Compound & Space group & Theory & Remark & Result \\
\hline
GdAg2FeO4 & P-3m1 & r2SCAN+U & - & energy offset ΔE to the next same-spin valence band 0.01 eV \\
LiPrTiO4 & P4/nmm & r2SCAN shifted to the HSE06 gap & - & long-wavelength index of refraction 2.05; clamped-ion dielectric permittivity ε(∞) 4.21; RI at 589 nm 2.10; Δn(λ → ∞) 0.030; double refraction for 589 nm light 0.023; V-number 31 \\
spinel CdIn2O4 & Fd-3m & r2SCAN & - & single-crystal elastic constant C11 188 GPa; single-crystal elastic constant C12 127 GPa; single-crystal elastic constant C44 64.1 GPa \\
Ir$_2$Fe & C2/m & r2SCAN & - & density of states at the Fermi energy 0.70 per eV per atom \\
Ga$_2$Ca$_3$GeSi & Imm2 & r2SCAN & - & interband part of Im ε(ω) at a photon energy of 3 eV 15; interband part of Im ε(ω) at a photon energy of 5 eV 7.3 \\
RhNiF$_6$ & R$\bar{3}$ & r2SCAN+U & - & Pugh's ratio B/G 1.31; P-wave velocity V$_P$ 4.33 km s⁻¹; shear-wave speed c$_s$ 2.66 km s⁻¹; average speed of sound 2.94 km s⁻¹; Debye temperature (Θ$_D$) 384 K; theoretical minimum κ$_L$ 1.0 W m⁻¹ K⁻¹ \\
MnCoSeO$_6$ & C2/c & r2SCAN+U & - & NN Se–O separation 1.76 Å; NN Co–O separation 1.86 Å; NN Mn–O separation 1.97 Å \\
C$_{12}$H$_{16}$S$_2$ & Pc & r2SCAN + SOC & - & magnitude of the valence-band spin splitting 0.00 meV; conduction-electron spin splitting 1 meV \\
MgMn6Nb4O18 & P3 & r2SCAN+U & - & total magnetic moment per atom 0.1 μ_B/atom \\
NbRh$_2$Ge & I4/mmm & r2SCAN & - & resistivity–mean free path product along the worst axis 14.9 ×10⁻¹⁶ Ω m² \\
Th$_2$FeSe$_5$ & C2/c & r2SCAN shifted to the HSE06 gap & - & refractive index n along [010] at λ = 589 nm 3.22; refractive index n for 589 nm light polarised at 38° to the c axis 3.34; real part of the refractive index at 589 nm with the electric field 46° off the a axis 3.48 \\
Sc6In5Sn & Immm & r2SCAN & - & average partial charge on scandium by Bader partitioning 1.24 e; average partial charge on indium by Bader partitioning -1.19 e; average partial charge on tin by Bader partitioning -1.45 e \\
ScLi$_2$NaBr$_6$ & C2 & r2SCAN+rVV10 & - & CBM effective mass 5.20 m_e \\
ZnPt$_2$V & P4/mmm & r2SCAN & metallic, and in good metals electrons carry most of the heat & Pugh's ratio B/G 2.03; P-wave velocity V$_P$ 4.81 km s⁻¹; shear-wave speed c$_s$ 2.62 km s⁻¹; average speed of sound 2.92 km s⁻¹; Debye temperature (Θ$_D$) 359 K; theoretical minimum κ$_L$ 0.95 W m⁻¹ K⁻¹ \\
MoNb$_2$Ba$_3$O$_9$ & P$\bar{3}$m1 & r2SCAN+U & metallic, and in good metals electrons carry most of the heat & Pugh's ratio B/G 1.81; P-wave velocity V$_P$ 6.67 km s⁻¹; shear-wave speed c$_s$ 3.77 km s⁻¹; average speed of sound 4.19 km s⁻¹; Debye temperature (Θ$_D$) 519 K; theoretical minimum κ$_L$ 1.4 W m⁻¹ K⁻¹ \\
BaNiSi & P213 & r2SCAN & - & R(450 nm) 50 %; R(550 nm) 56 %; R(633 nm) 53 %; R(650 nm) 52 % \\
In$_2$PdIrMg$_4$ & P$\bar{6}$m2 & r2SCAN & - & calculated band gap 0.0 eV \\
Mn$_{12}$Nd & I$\bar{4}$m2 & r2SCAN & - & total magnetization excluding 4f moments 0.00 μB per formula unit \\
Au$_2$AgSrGe & Imm2 & r2SCAN & - & Ag 4d electron count per atom (filled states) 9.8; centroid of the occupied Ag 4d PDOS (E$_F$ = 0) -4.94 eV; Au 5d electron count per atom (filled states) 9.7; centroid of the occupied Au 5d PDOS (E$_F$ = 0) -4.60 eV; Ge 4s electron count per atom (filled states) 1.6; centroid of the occupied Ge 4s PDOS (E$_F$ = 0) -8.78 eV \\
CdAsCl & P21/m & r2SCAN+rVV10 shifted to the HSE06 gap & - & long-wavelength index of refraction 2.67; clamped-ion dielectric permittivity ε(∞) 7.12; RI at 589 nm 2.84; Δn(λ → ∞) 0.184; double refraction for 589 nm light 0.166; direct-transition absorption onset at α = 1 × 10⁴ cm⁻¹ 1.15 eV \\
Pt$_5$HfSb & P4/mmm & r2SCAN & - & interband part of Im ε(ω) at a photon energy of 3 eV 17; interband part of Im ε(ω) at a photon energy of 5 eV 9.6 \\
Li$_3$Rb$_2$Br$_5$ & C2/m & r2SCAN+rVV10 & - & energy offset between the first and second valence bands 0.10 eV \\
RhNi$_2$Fe & I4/mmm & r2SCAN & - & Fe 3d electron count per atom (filled states) 6.5; centroid of the occupied Fe 3d PDOS (E$_F$ = 0) -3.45 eV; Ni 3d electron count per atom (filled states) 8.8; centroid of the occupied Ni 3d PDOS (E$_F$ = 0) -2.23 eV; Rh 4d electron count per atom (filled states) 8.4; centroid of the occupied Rh 4d PDOS (E$_F$ = 0) -3.09 eV \\
Np$_3$NaCs$_3$S$_8$ & R$\bar{3}$m & r2SCAN+rVV10 shifted to the HSE06 gap & - & long-wavelength index of refraction 2.20; clamped-ion dielectric permittivity ε(∞) 4.83; RI at 589 nm 2.37; Δn(λ → ∞) 0.180; double refraction for 589 nm light 0.302; direct-transition absorption onset at α = 1 × 10⁴ cm⁻¹ 2.45 eV \\